Relaxed structures from a DFT study of a Ga vacancy near the interface of Al2SiO5 on GaN(0001)

They can include metastable forms and reference structures, such as a clean host or a free molecule. Learned potentials proposed many of the starting structures, and made any amorphous part.

A periodic cell (Al30Ga74H4N75O76Si15, charge +3), relaxed in HSE06:
274
Lattice="11.4785 0 0 -0.4415 11.47 0 0.5053 -0.5656 23.5528" pbc="T T T"
N 3.598 0.918 0.042
N 0.462 1.66 0.044
N 4.982 6.271 0.017
N 1.005 10.135 0.048
N 2.696 3.961 0.106
N 8.076 5.55 0.114
N 10.286 7.845 0.072
N 7.25 8.597 0.087
N 9.39 10.867 0.093
Ga 8.468 0.717 0.496
Ga 5.397 1.474 0.502
Ga 3.65 7.536 0.531
Ga 10.687 2.999 0.633
Ga 7.576 3.727 0.554
Ga 4.506 4.508 0.597
Ga 1.418 5.294 0.627
Ga 9.885 6.009 0.614
Ga 6.704 6.823 0.648
Ga 0.589 8.335 0.649
Ga 5.862 9.837 0.56
Ga 2.827 10.549 0.578
Ga 2.241 2.18 0.672
Ga 8.957 9.081 0.735
Ga -0.318 11.38 0.709
N 8.498 0.691 2.494
N 5.423 1.442 2.501
N 7.622 3.742 2.539
N 5.873 9.883 2.538
N 2.311 2.188 2.605
N 10.713 2.984 2.594
N 4.532 4.5 2.599
N 1.444 5.298 2.586
N 9.852 6.046 2.583
N 6.746 6.814 2.622
N 3.644 7.566 2.558
N 0.583 8.335 2.592
N 2.781 10.615 2.553
N -0.317 11.38 2.638
N 8.977 9.102 2.658
Ga 5.864 3.222 3.15
Ga 6.748 0.183 3.159
Ga 3.659 0.921 3.168
Ga 0.551 1.703 3.232
Ga 8.944 2.469 3.161
Ga 2.751 3.99 3.165
Ga 11.165 4.77 3.207
Ga 8.084 5.53 3.163
Ga 4.97 6.299 3.165
Ga 1.9 7.064 3.211
Ga 10.305 7.818 3.234
Ga 7.187 8.61 3.193
Ga 4.108 9.354 3.16
Ga 1.032 10.114 3.222
Ga 9.382 10.903 3.215
N 6.767 0.177 5.14
N 3.663 0.931 5.139
N 8.973 2.483 5.141
N 2.753 3.985 5.141
N 8.106 5.542 5.146
N 0.581 1.706 5.188
N 5.887 3.229 5.172
N 11.182 4.773 5.17
N 4.995 6.311 5.202
N 1.9 7.067 5.17
N 10.312 7.833 5.2
N 7.208 8.618 5.168
N 4.119 9.378 5.15
N 1.034 10.119 5.186
N 9.405 10.907 5.175
Ga 5.417 1.415 5.717
Ga 7.681 3.769 5.723
Ga 4.506 4.495 5.658
Ga 6.806 6.832 5.707
Ga 3.641 7.618 5.73
Ga 0.147 -0.079 5.794
Ga 8.527 0.709 5.768
Ga 2.351 2.2 5.798
Ga 10.748 2.99 5.777
Ga 1.466 5.284 5.79
Ga 9.872 6.045 5.791
Ga 0.601 8.345 5.825
Ga 8.983 9.118 5.781
Ga 5.877 9.871 5.793
Ga 2.789 10.634 5.813
N 8.534 0.74 7.729
N 5.418 1.454 7.714
N 10.767 3.001 7.743
N 4.529 4.509 7.697
N 1.497 5.3 7.743
N 6.791 6.842 7.744
N 3.683 7.592 7.737
N 11.635 -0.083 7.756
N 2.386 2.184 7.766
N 7.664 3.798 7.769
N 9.866 6.041 7.761
N 0.645 8.342 7.8
N 9 9.116 7.751
N 5.886 9.879 7.784
N 2.806 10.625 7.796
Ga 5.881 3.242 7.948
Ga 5.009 6.304 7.892
Ga 6.77 0.228 8.327
Ga 9.013 2.51 8.342
Ga 10.342 7.832 8.346
Ga 9.416 10.923 8.346
Ga 0.601 1.701 8.369
Ga 2.757 3.983 8.425
Ga 11.227 4.779 8.376
Ga 8.104 5.597 8.386
Ga 1.959 7.047 8.436
Ga 7.248 8.626 8.379
Ga 4.113 9.348 8.427
Ga 1.033 10.14 8.44
Ga 3.697 0.92 8.461
N 6.777 0.266 10.241
N 0.587 1.676 10.318
N 9.033 2.572 10.327
N 2.706 3.931 10.299
N 11.255 4.793 10.336
N 10.388 7.819 10.288
N 9.376 10.995 10.294
N 8.115 5.692 10.386
N 2.065 7.041 10.413
N 7.34 8.686 10.361
N 4.125 9.309 10.391
N 3.723 0.849 10.457
N 5.717 3.691 10.465
N 0.984 10.145 10.451
Ga 5.932 9.872 10.806
Ga 8.494 0.791 10.893
Ga 2.376 2.208 10.92
N 4.981 4.417 10.854
Ga 9.99 6.079 10.919
Ga 9.134 9.195 10.931
Ga 11.541 -0.032 11.006
Ga 10.872 3.013 10.956
Ga 7.995 3.942 11.01
Ga 1.6 5.242 11.018
Ga 0.647 8.308 10.956
Ga 2.748 10.552 11.119
Ga 7.154 7.087 11.335
Ga 3.646 7.677 11.331
Ga 5.384 0.829 11.411
O 5.394 6.976 11.801
H 9.522 9.116 12.404
O 5.673 10.678 12.469
O 8.268 1.2 12.748
O 2.152 1.877 12.728
O 9.803 5.465 12.722
O 11.004 0.339 12.835
O 7.469 3.958 12.756
O 0.817 8.155 12.759
O 5.414 1.931 12.861
O 11.13 3.086 12.876
O 1.212 5.443 12.909
O 3.115 10.296 12.909
O 3.706 3.996 13.133
O 7.81 7.117 13.249
O 3.418 7.299 13.22
Al 0.568 1.663 13.536
Al 7.056 2.326 13.468
Al 11.212 4.733 13.511
Al 8.211 5.404 13.571
Al 5.175 7.143 13.606
Al 9.402 0.185 13.732
Al 3.701 2.255 13.676
O 7.919 10.13 13.659
Si 6.246 10.157 13.901
Al 2.052 6.545 14.024
O 5.835 8.634 14.158
Si 0.358 8.745 14.183
O 5.384 5.633 14.447
Al 8.54 8.586 14.384
O 10.269 8.7 14.401
Si 2.7 10.716 14.412
Si 4.131 4.624 14.536
O 1.154 10.119 14.502
O 3.393 0.811 14.618
O 6.368 -0.333 15.085
O 7.225 2.428 15.126
O 0.979 7.486 15.11
O 0.722 1.669 15.206
O 8.445 4.902 15.159
O 11.081 5.186 15.233
O 9.589 0.676 15.317
O 4.164 3.163 15.318
O 2.883 5.441 15.283
O 3.461 10.216 15.84
O 8.209 8.953 16.04
Si 9.704 4.81 16.092
Si 6.747 2.408 16.622
Al 11.477 6.81 16.552
Al 5.15 11.009 16.63
Al 1.149 1.002 16.684
O 9.975 3.397 16.831
Al 9.474 1.147 16.915
O 5.425 1.424 16.864
Al 3.844 2.337 16.893
O 0.8 10.726 16.983
O 1.561 3.495 17.095
Al 2.626 4.951 17.13
O 9.755 6.144 17.05
O 6.51 3.837 17.258
O 11.087 8.321 17.298
O 2.788 1.026 17.363
Al 2.646 10.641 17.43
O 1.378 6.216 17.494
Si 8.079 9.558 17.516
O 7.854 1.598 17.562
O 6.498 10.089 17.636
Al 11.497 3.252 17.778
O 3.833 6.576 17.779
O 6.65 6.707 17.762
O 11.174 1.385 17.873
O 3.921 3.83 17.883
O 8.974 11.002 17.927
Si 0.371 9.502 17.982
Al 8.364 6.691 18.244
O 1.978 9.059 18.208
O 4.223 10.752 18.201
Al 2.376 7.339 18.504
Si 5.278 6.863 18.571
O 8.464 8.424 18.587
Al 5.519 4.061 18.672
Al 10.626 0.07 19.213
O 11.187 4.133 19.224
Al 5.495 10.039 19.194
O 8.714 5.306 19.315
O 4.996 8.293 19.302
O 11.202 10.19 19.253
Al 7.502 1.701 19.417
O 9.072 2.567 19.577
O 5.351 5.561 19.611
O 6.15 2.761 19.669
Si 9.655 4.116 19.765
O 7.186 -0.002 19.892
O 2.066 6.975 20.112
O 10.617 0.867 20.863
O 5.378 10.037 21.067
O 1.731 -0.376 21.31
O 1.369 2.572 21.316
O 2.319 4.72 21.334
O 9.391 7.323 21.297
O 7.579 1.852 21.39
O 10.055 3.824 21.372
O 6.371 7.475 21.376
O 2.952 9.069 21.381
O 8.058 9.83 21.361
Al 9.381 2.12 21.528
O 4.576 2.567 21.459
O 6.67 4.421 21.526
Al 5.679 5.854 21.539
O 0.252 6.008 21.484
Si 2.44 6.343 21.532
O 4.067 6.68 21.544
Al 4.625 8.444 21.528
O 0.252 8.636 21.471
Si 6.786 10.798 21.468
Si 6.2 2.882 21.56
Al 0.426 4.23 21.591
Al 0.785 0.976 21.725
Al 7.935 8.125 21.75
Al 3.018 3.189 21.808
Si 1.53 9.593 21.82
Si 10.876 7.315 21.862
H 4.062 0.361 22.575
H 8.548 4.995 22.648
H 9.897 10.216 22.629
N 7.193 -0.362 23.263
N 9.457 1.923 23.435
N 2.322 6.518 23.392
N 6.309 2.678 23.46
N 11.691 4.169 23.535
N 4.647 8.737 23.507

A periodic cell (Al30Ga74H4N75O76Si15, charge +2, net moment 1 μB), relaxed in HSE06:
274
Lattice="11.4785 0 0 -0.4415 11.47 0 0.5053 -0.5656 23.5528" pbc="T T T"
N 0.457 1.668 0.03
N 1.012 10.142 0.041
N 3.591 0.924 0.055
N 2.694 3.969 0.098
N 8.072 5.56 0.103
N 10.285 7.849 0.054
N 7.25 8.641 0.09
N 9.39 10.88 0.104
Ga 8.444 0.708 0.533
Ga 7.567 3.735 0.546
Ga 3.674 7.549 0.529
Ga 5.388 1.464 0.553
Ga 10.671 3.001 0.622
Ga 4.509 4.515 0.589
Ga 1.415 5.299 0.622
Ga 9.883 6.019 0.607
Ga 6.721 6.857 0.641
Ga 0.587 8.342 0.63
Ga 5.86 9.875 0.582
Ga 2.831 10.553 0.586
Ga 2.237 2.186 0.674
Ga 8.964 9.091 0.737
Ga -0.316 11.387 0.706
N 8.494 0.695 2.519
N 5.414 1.45 2.526
N 7.617 3.748 2.521
N 3.647 7.568 2.545
N 2.307 2.194 2.603
N 10.705 2.987 2.582
N 4.532 4.506 2.574
N 1.443 5.304 2.576
N 9.85 6.05 2.576
N 6.749 6.823 2.61
N 0.584 8.336 2.577
N 5.87 9.888 2.561
N 2.782 10.618 2.559
N -0.317 11.384 2.634
N 8.98 9.106 2.66
Ga 6.74 0.189 3.185
Ga 3.653 0.926 3.188
Ga 0.546 1.71 3.233
Ga 8.937 2.478 3.171
Ga 5.862 3.232 3.16
Ga 2.755 3.997 3.166
Ga 11.163 4.773 3.203
Ga 8.08 5.533 3.166
Ga 4.974 6.3 3.166
Ga 1.903 7.068 3.208
Ga 10.307 7.819 3.234
Ga 7.188 8.614 3.203
Ga 4.107 9.354 3.173
Ga 1.03 10.115 3.222
Ga 9.384 10.907 3.224
N 3.663 0.936 5.149
N 8.967 2.491 5.141
N 5.886 3.234 5.14
N 2.757 3.988 5.132
N 8.101 5.541 5.143
N 6.76 0.185 5.156
N 0.577 1.71 5.185
N 11.183 4.775 5.162
N 4.994 6.307 5.18
N 1.904 7.069 5.165
N 10.315 7.832 5.197
N 7.207 8.616 5.175
N 4.116 9.373 5.157
N 1.033 10.12 5.184
N 9.406 10.907 5.179
Ga 5.419 1.446 5.745
Ga 4.517 4.486 5.681
Ga 6.796 6.826 5.719
Ga 3.651 7.606 5.74
Ga 0.147 -0.075 5.799
Ga 8.525 0.715 5.773
Ga 2.349 2.207 5.804
Ga 10.741 2.994 5.78
Ga 7.657 3.768 5.754
Ga 1.47 5.283 5.791
Ga 9.867 6.042 5.791
Ga 0.604 8.344 5.827
Ga 8.983 9.116 5.785
Ga 5.875 9.874 5.798
Ga 2.79 10.636 5.818
N 8.537 0.74 7.73
N 5.419 1.467 7.716
N 10.769 3.003 7.74
N 4.521 4.497 7.662
N 1.496 5.301 7.741
N 3.69 7.582 7.744
N 11.636 -0.081 7.759
N 2.381 2.185 7.766
N 7.661 3.796 7.752
N 9.87 6.041 7.757
N 6.782 6.832 7.753
N 0.647 8.342 7.799
N 9 9.112 7.752
N 5.886 9.876 7.784
N 2.806 10.623 7.796
Ga 5.002 6.275 7.944
Ga 5.868 3.25 8.164
Ga 6.764 0.233 8.317
Ga 9.01 2.52 8.344
Ga 9.415 10.922 8.346
Ga 0.6 1.707 8.377
Ga 2.768 3.987 8.436
Ga 11.231 4.779 8.384
Ga 8.109 5.587 8.391
Ga 1.961 7.043 8.44
Ga 10.344 7.827 8.351
Ga 7.245 8.62 8.379
Ga 4.113 9.343 8.428
Ga 1.034 10.141 8.441
Ga 3.701 0.924 8.453
N 6.778 0.266 10.233
N 5.944 3.691 10.173
N 0.576 1.681 10.325
N 9.032 2.582 10.323
N 2.7 3.925 10.302
N 11.259 4.795 10.342
N 10.391 7.813 10.29
N 9.375 10.988 10.294
N 8.134 5.686 10.392
N 2.066 7.04 10.418
N 7.336 8.684 10.357
N 4.122 9.307 10.39
N 0.986 10.144 10.45
N 3.716 0.85 10.45
N 5.236 4.545 10.56
Ga 5.93 9.874 10.806
Ga 8.497 0.805 10.87
Ga 2.371 2.216 10.918
Ga 7.828 3.895 10.939
Ga 9.978 6.062 10.922
Ga 9.132 9.185 10.923
Ga 11.541 -0.03 10.997
Ga 10.845 3.021 10.959
Ga 1.61 5.233 11.018
Ga 0.647 8.304 10.954
Ga 2.753 10.554 11.113
Ga 7.148 7.067 11.31
Ga 3.651 7.67 11.335
Ga 5.386 0.863 11.379
O 5.4 7.024 11.82
H 9.52 9.108 12.399
O 5.671 10.677 12.465
O 8.264 1.195 12.735
O 2.156 1.876 12.733
O 9.839 5.51 12.747
O 11.012 0.339 12.829
O 7.492 3.965 12.752
O 0.834 8.17 12.758
O 5.415 1.937 12.851
O 11.13 3.096 12.892
O 1.229 5.442 12.923
O 3.107 10.309 12.909
O 3.704 4.005 13.156
O 7.807 7.115 13.243
O 3.426 7.299 13.237
Al 7.063 2.344 13.437
Al 0.568 1.667 13.537
Al 11.224 4.745 13.52
Al 8.235 5.4 13.545
Al 5.187 7.151 13.617
O 7.922 10.119 13.649
Al 9.402 0.173 13.695
Al 3.711 2.261 13.665
Si 6.25 10.158 13.891
Al 2.07 6.535 14.036
O 5.831 8.644 14.184
Si 0.372 8.743 14.184
Al 8.551 8.564 14.348
O 10.283 8.693 14.396
Si 2.701 10.727 14.411
O 5.378 5.649 14.479
O 1.161 10.119 14.524
O 3.404 0.821 14.629
Si 4.141 4.625 14.554
O 6.377 -0.319 15.07
O 7.22 2.456 15.101
O 0.998 7.483 15.113
O 0.725 1.66 15.211
O 8.452 4.934 15.155
O 9.594 0.658 15.28
O 4.193 3.161 15.335
O 11.09 5.207 15.257
O 2.881 5.422 15.318
O 3.467 10.217 15.838
O 8.227 8.899 16.015
Si 9.699 4.825 16.099
Al 11.487 6.795 16.544
Si 6.766 2.405 16.596
Al 5.154 10.968 16.607
Al 1.17 1.027 16.699
O 9.96 3.409 16.829
Al 9.491 1.074 16.884
O 5.461 1.406 16.873
Al 3.89 2.315 16.892
O 0.814 10.741 17.012
O 1.524 3.468 17.138
Al 2.601 4.911 17.142
O 9.756 6.136 17.087
O 6.528 3.804 17.301
O 11.104 8.315 17.276
O 2.812 1.029 17.37
Al 2.656 10.634 17.435
O 7.893 1.594 17.515
O 1.379 6.198 17.518
Si 8.068 9.513 17.48
O 6.484 10.024 17.573
Al 11.447 3.233 17.795
O 3.842 6.596 17.846
O 6.652 6.704 17.793
O 11.142 1.363 17.872
O 3.925 3.814 17.895
O 8.972 10.959 17.892
Si 0.378 9.492 17.978
O 1.981 9.045 18.217
O 4.235 10.735 18.191
Al 8.368 6.681 18.273
Al 2.362 7.323 18.541
Si 5.292 6.875 18.617
O 8.466 8.416 18.582
Al 5.523 4.042 18.702
Al 10.601 0.019 19.208
Al 5.53 10.065 19.193
Al 7.458 1.634 19.316
O 11.121 4.061 19.263
O 11.187 10.152 19.253
O 8.688 5.297 19.364
O 5.04 8.313 19.363
O 5.385 5.548 19.639
O 7.172 -0.054 19.725
O 8.951 2.546 19.676
O 6.147 2.709 19.702
Si 9.598 4.088 19.825
O 2.046 6.965 20.159
O 10.611 0.843 20.842
O 5.388 10.153 21.096
O 1.728 -0.38 21.297
O 1.342 2.584 21.305
O 2.299 4.745 21.348
O 9.366 7.491 21.28
O 7.478 1.518 21.43
O 4.519 2.532 21.442
O 10.003 3.757 21.414
O 11.522 5.955 21.4
O 6.411 7.507 21.382
O 2.979 9.079 21.374
O 8.041 10.011 21.384
Si 7.215 -0.446 21.468
Al 9.346 2.039 21.526
O 6.674 4.337 21.52
Al 5.75 5.854 21.548
Si 2.538 6.354 21.547
O 4.133 6.699 21.528
Al 4.677 8.503 21.52
O 0.296 8.607 21.466
Si 6.138 2.81 21.567
Al 0.377 4.237 21.587
Al 0.781 0.974 21.711
Al 2.979 3.197 21.81
Si 10.844 7.327 21.834
Al 7.922 8.284 21.755
Si 1.55 9.59 21.813
H 4.072 0.366 22.588
H 8.558 4.998 22.638
H 9.878 10.246 22.639
N 7.171 -0.357 23.344
N 9.431 1.907 23.428
N 6.294 2.657 23.441
N 2.334 6.526 23.37
N 11.687 4.176 23.53
N 5.511 5.71 23.549
N 4.656 8.747 23.506

A periodic cell (Al30Ga74H4N75O76Si15, charge +1), relaxed in HSE06:
274
Lattice="11.4785 0 0 -0.4415 11.47 0 0.5053 -0.5656 23.5528" pbc="T T T"
N 3.585 0.915 0.032
N 0.99 10.136 0.048
N 0.461 1.658 0.059
N 2.687 3.959 0.089
N 8.065 5.548 0.097
N 10.276 7.845 0.072
N 7.234 8.601 0.077
N 9.375 10.865 0.093
Ga 8.454 0.717 0.508
Ga 5.38 1.479 0.499
Ga 3.632 7.534 0.532
Ga 10.681 3.001 0.638
Ga 7.569 3.724 0.551
Ga 4.499 4.507 0.58
Ga 1.406 5.293 0.614
Ga 9.872 6 0.606
Ga 6.692 6.819 0.637
Ga 5.842 9.831 0.573
Ga 2.812 10.55 0.594
Ga 2.237 2.181 0.676
Ga 0.579 8.331 0.655
Ga 8.937 9.078 0.737
Ga -0.337 11.376 0.72
N 8.465 0.678 2.494
N 5.394 1.428 2.481
N 7.6 3.728 2.519
N 3.612 7.556 2.533
N 5.841 9.872 2.544
N 2.287 2.171 2.6
N 10.686 2.969 2.588
N 4.505 4.485 2.556
N 1.418 5.291 2.566
N 9.826 6.033 2.568
N 6.722 6.802 2.594
N 0.559 8.328 2.592
N 2.754 10.606 2.561
N -0.351 11.368 2.641
N 8.943 9.092 2.654
Ga 5.835 3.21 3.14
Ga 6.711 0.175 3.176
Ga 3.64 0.913 3.188
Ga 0.524 1.692 3.242
Ga 8.913 2.456 3.172
Ga 2.728 3.98 3.156
Ga 11.14 4.756 3.199
Ga 8.05 5.514 3.166
Ga 4.94 6.283 3.15
Ga 1.88 7.052 3.219
Ga 10.274 7.808 3.227
Ga 7.152 8.587 3.205
Ga 4.074 9.331 3.177
Ga 1.001 10.108 3.237
Ga 9.347 10.89 3.227
N 8.926 2.449 5.138
N 5.843 3.206 5.105
N 2.707 3.959 5.105
N 11.144 4.744 5.145
N 8.059 5.512 5.131
N 4.947 6.282 5.119
N 6.715 0.166 5.151
N 3.634 0.915 5.154
N 0.532 1.682 5.19
N 1.871 7.05 5.17
N 10.27 7.823 5.179
N 7.151 8.585 5.168
N 4.067 9.337 5.155
N 0.99 10.114 5.194
N 9.355 10.881 5.177
Ga 7.605 3.73 5.738
Ga 4.473 4.476 5.651
Ga 6.721 6.781 5.727
Ga 11.565 -0.095 5.819
Ga 8.478 0.68 5.797
Ga 5.386 1.44 5.765
Ga 2.306 2.185 5.803
Ga 10.693 2.969 5.786
Ga 1.429 5.255 5.776
Ga 9.834 6.023 5.755
Ga 3.638 7.553 5.773
Ga 0.562 8.328 5.815
Ga 8.923 9.09 5.784
Ga 5.821 9.852 5.794
Ga 2.757 10.611 5.823
N 4.426 4.453 7.566
N 10.699 2.971 7.744
N 7.601 3.737 7.717
N 1.437 5.27 7.715
N 9.865 6.028 7.695
N 6.721 6.762 7.702
N 11.544 -0.104 7.784
N 8.479 0.679 7.759
N 5.381 1.468 7.75
N 2.309 2.148 7.765
N 3.662 7.521 7.762
N 0.584 8.34 7.777
N 8.913 9.079 7.75
N 5.807 9.854 7.771
N 2.763 10.597 7.806
Ga 5.771 3.283 8.191
Ga 4.938 6.165 8.179
Ga 8.113 5.532 8.29
Ga 10.277 7.814 8.324
Ga 7.138 8.552 8.328
Ga 6.698 0.196 8.354
Ga 3.653 0.913 8.449
Ga 0.531 1.684 8.4
Ga 8.936 2.47 8.36
Ga 2.72 3.965 8.402
Ga 11.181 4.751 8.37
Ga 1.895 7.022 8.391
Ga 4.055 9.288 8.437
Ga 0.975 10.139 8.422
Ga 9.336 10.856 8.417
N 5.943 4.253 9.992
N 5.589 5.432 9.987
N 8.27 5.591 10.225
N 6.705 0.178 10.273
N 8.933 2.501 10.328
N 2.706 3.95 10.272
N 11.225 4.761 10.325
N 1.893 7.042 10.34
N 10.293 7.836 10.263
N 7.099 8.489 10.291
N 3.67 0.865 10.437
N 0.508 1.67 10.358
N 4.035 9.255 10.433
N 0.92 10.176 10.42
N 9.271 10.841 10.414
Ga 2.339 2.253 10.904
Ga 7.753 3.899 10.902
Ga 9.967 6.064 10.883
Ga 6.888 6.702 10.915
Ga 0.523 8.339 10.869
Ga 5.854 9.786 10.884
Ga 11.454 -0.046 11.036
Ga 8.426 0.728 10.957
Ga 10.747 3.012 10.967
Ga 1.559 5.22 10.979
Ga 8.901 9.003 10.983
Ga 2.674 10.597 11.079
Ga 5.326 0.809 11.419
Ga 3.273 7.793 11.413
H 8.899 8.501 12.437
O 5.874 10.587 12.543
O 1.032 8.351 12.625
O 7.633 3.883 12.715
O 9.834 5.721 12.733
O 6.837 6.382 12.678
O 8.314 1.138 12.814
O 5.469 1.946 12.813
O 2.207 2.08 12.75
O 3.275 10.531 12.833
O 11.064 0.399 12.887
O 11.097 3.177 12.885
O 1.224 5.469 12.889
O 3.57 7.133 13.025
O 4.001 4.154 13.18
Al 7.134 2.348 13.438
Al 0.609 1.79 13.52
Al 11.172 4.846 13.5
Al 8.236 5.494 13.551
Al 3.805 2.404 13.659
Al 9.49 0.237 13.85
O 8.11 10.134 13.851
Al 2.25 6.472 13.951
Si 6.432 10.16 14.006
Si 0.593 8.818 14.103
Al 6.328 7.064 14.256
O 10.515 8.887 14.328
O 5.897 8.698 14.353
Si 2.871 10.854 14.37
O 1.377 10.181 14.459
O 3.492 0.945 14.607
Si 4.325 4.716 14.636
O 8.107 7.101 14.594
Al 8.856 8.693 14.745
O 8.761 4.532 14.92
O 5.573 5.655 14.918
O 1.15 7.502 14.983
O 6.502 -0.279 15.145
O 7.127 2.436 15.109
O 0.795 1.742 15.192
O 11.211 5.254 15.276
O 2.991 5.483 15.295
O 9.689 0.808 15.422
O 4.195 3.226 15.364
O 3.585 10.331 15.816
Si 9.793 4.779 16.061
O 8.593 9.359 16.282
Al 0.115 6.785 16.414
Al 1.157 0.972 16.631
Si 6.727 2.455 16.615
Al 5.657 -0.393 16.652
O 5.414 1.476 16.92
Al 3.804 2.381 16.9
O 10.104 3.413 16.915
O 0.827 10.7 16.891
Al 9.532 1.347 17.001
O 9.727 6.143 16.974
O 1.69 3.541 17.106
Al 2.738 5.01 17.115
O 11.174 8.266 17.224
O 6.569 3.895 17.263
O 2.779 1.028 17.352
Al 2.689 10.665 17.379
O 1.445 6.236 17.455
O 7.849 1.659 17.555
Si 8.173 9.728 17.744
O 6.553 10.139 17.732
Al 11.654 3.282 17.832
O 3.883 6.593 17.78
O 6.705 6.792 17.758
O 11.31 1.423 17.913
O 3.98 3.86 17.919
Si 0.411 9.484 17.9
O 2.028 9.076 18.15
O 9.4 -0.269 18.179
Al 8.432 6.741 18.219
O 4.24 10.776 18.201
Al 2.412 7.361 18.481
Si 5.328 6.9 18.568
Al 5.574 4.088 18.672
O 8.508 8.467 18.698
Al 5.478 10.067 19.22
O 11.245 10.185 19.169
Al 10.758 0.138 19.252
O 11.285 4.128 19.301
O 8.802 5.331 19.285
O 4.994 8.316 19.301
Al 7.547 1.716 19.412
O 9.143 2.568 19.53
O 5.418 5.598 19.599
O 6.208 2.797 19.674
Si 9.707 4.12 19.747
O 7.123 0.049 19.95
O 2.057 6.99 20.081
O 10.675 0.896 20.899
O 5.354 10.036 21.088
O 1.727 -0.376 21.302
O 1.404 2.569 21.309
O 2.315 4.731 21.308
O 9.381 7.319 21.309
O 7.636 1.916 21.378
O 4.599 2.617 21.428
O 10.056 3.839 21.367
O 6.354 7.494 21.379
O 2.931 9.058 21.38
O 8.037 9.84 21.356
Al 9.416 2.135 21.546
Si 6.231 2.913 21.54
Al 0.437 4.237 21.545
O 6.691 4.457 21.527
Al 5.673 5.869 21.537
O 0.268 6.03 21.481
Si 2.418 6.357 21.51
O 4.052 6.681 21.516
Al 4.61 8.444 21.537
O 0.227 8.652 21.467
Si 6.762 10.799 21.487
Al 7.924 8.134 21.742
Al 0.822 0.991 21.757
Al 3.035 3.209 21.794
Si 1.516 9.593 21.824
Si 10.867 7.322 21.867
H 4.044 0.345 22.566
H 8.532 4.989 22.631
H 9.883 10.22 22.629
N 7.179 -0.355 23.266
N 9.459 1.92 23.441
N 6.307 2.678 23.436
N 2.31 6.522 23.374
N 11.685 4.166 23.508
N 5.47 5.71 23.548
N 4.628 8.737 23.506
